DFT results

* AlN(0001), with NH2 on three in four of the top Al atoms and NH3 on the rest, reaction N-H* + MoOCl4 → N-MoOCl3* + HCl, 1.00 nm² cell: optB88-vdW//r2SCAN+rVV10 (remark: r2SCAN+rVV10 missed its lab check on barriers; an electron probably moves on adsorption; other bonds change too; the adsorbed molecule is an ion; the polar slab has an unscreened field) E_TS − E_IS, with the adsorbed state as initial state (IS) 0.88 eV
* amorphous Al2O3 with 7.2 OH per nm², reaction FC6H4NH2 → C6H5FN* + H* (by N-H scission), 1.11 nm² cell: r2SCAN+rVV10 (remark: this method missed its lab check on barriers; one patch of a glass that a learned potential made; the slab has a lower form) E_TS − E_IS, with the adsorbed state as initial state (IS) 1.26 eV, transition-state energy referenced to the reactants at infinite separation -0.19 eV
* Si(100)-2×1 with both atoms of every dimer capped by a single H, reaction Si-H* + SiH2I2 → Si-SiH2I* + HI (ligand exchange on a hydrogen-ended surface), slab model with a 1.18 nm² lateral cell: HSE06-D3(BJ)//r2SCAN+rVV10 (remark: not checked against measurements) surface reaction barrier from the adsorbed reactant, E_act 1.45 eV, apparent barrier referenced to separated reactants 0.83 eV, E_b,rev referenced to the adsorbed products 0.95 eV, ΔE‡_overall, largest rise from any state to a subsequent one, desorption step included 1.45 eV
* bare Cu(111) surface, reaction aniline → NHPh* + H* (dissociative adsorption), slab model with a 0.88 nm² lateral cell: r2SCAN+rVV10 (remark: this method missed its lab check on barriers) surface reaction barrier from the adsorbed reactant, E_act 1.25 eV, apparent barrier referenced to separated reactants 0.07 eV, reverse barrier 0.69 eV, overall energy barrier (largest rise from any state to a later one) 1.25 eV
* a-Si3N4 with 4.3 NH2/nm² and 4.3 NH/nm², reaction C5H7O2* + H* → Hacac at a full inhibitor layer of acetylacetone (enol) (bound by Hacac + NH2* → C5H7O2* + NH3; 3.4 per nm²), 1.16 nm² of surface per supercell: ωB97M-V//r2SCAN+rVV10 (remark: r2SCAN+rVV10 missed its lab check on layers' densities and losses; a higher saddle may lie on the way; from a constrained structure, not a true saddle; its edge-sharing tetrahedra may be unusually reactive; one patch of a glass that a learned potential made; the slab has a lower form) reaction barrier 4.45 eV
* a-Si2N2O (1.7 NH2 nm⁻², 3.4 OH nm⁻², 3.4 NH nm⁻²), etch step (*NH)2(*O)SiF + HF(g) → (*NH)(*O)SiF2 + *NH2 (HF breaking the Si-N back bond), Si center with initial d(Si–F) = 1.59 Å, d(Si–O) = 1.64 Å and d(Si–N) = 1.69, 1.71 Å, breaking the 1.71 Å bond, cell area 1.18 nm²: RPBE//r2SCAN+rVV10 (remark: r2SCAN+rVV10 missed its lab check on barriers; its edge-sharing tetrahedra may be unusually reactive; one patch of a glass that a learned potential made; one site of one small amorphous model; the surface is metastable, as it has a lower form) E(TS) − E(adsorbed reactants) 1.03 eV, ΔE‡ measured from the separated reactants 0.67 eV, reverse barrier 1.36 eV
* a-La2Si2O7, reaction La-O + H2O → La-OH + H-O of one molecule with one La-O bond, for cleavage of one 2.16 Å bond selected for a low transition-state energy, where the attacked La has 6 O neighbors and the departing O has 3 La neighbors, with angles of 127° and 138° to the bond at that O: r2SCAN on r2SCAN+rVV10 geometries (remark: barely checked against measurements; a learned potential made the glass; other bonds change too; probably about 0.2 eV too low, to judge by coupled cluster on molecules; the search is unsure in glasses with a metal; the attacked bond doesn't fully break; a higher saddle may lie on the way) barrier to reaction from the molecule's energetically most favourable state beside the bond 0.63 eV
* SiOCH model surface of methylated a-SiO2 (2.8 Si-CH3/nm², 1.4 OH/nm²), reaction O-H* + TiBr4 → O-TiBr3* + HBr, 1.45 nm² of surface per supercell: HSE06-D3(BJ)//r2SCAN+rVV10 (remark: r2SCAN+rVV10 missed its lab check on barriers; one patch of a glass that a learned potential made; the slab may have a lower form) E_TS − E_IS, with the adsorbed state as initial state (IS) 0.56 eV, transition-state energy referenced to the reactants at infinite separation -0.20 eV